First-principles data

glassy InGaZnO4, In atom (bonded to 6 O; to 5 O without the defect; 3.71 Å from the defect) at an O vacancy (charge +2; the missing O was bonded to 2 Ga and 1 Zn; nearest metals Ga at 2.1 Å, Zn at 2.2 Å, Ga at 2.6 Å, Zn at 3.0 Å and In at 3.2 Å) by HSE06 on r2SCAN geometries (remark: such values missed their lab check, which had only other elements; a learned potential made the glass) => C_Q(¹¹⁵In) 281 MHz